Simulation summary

When a free-standing 2D crystal of NbS2 [P-6m2] (1 layer) is calculated with PET-OMat-S (machine-learned potential) (remark: doubtful: it includes the strain energy of another functional's geometry), the formation energy is -1.02 eV per atom.
When a (001)-oriented surface of Au6Cu5 [Immm] (11.8 Å film) is calculated with r2SCAN, the mean distance to the nearest neighbour is 2.620 Å, the distance between the film's outermost nuclei is 10.40 Å and the shortest distance between two atoms is 2.587 Å.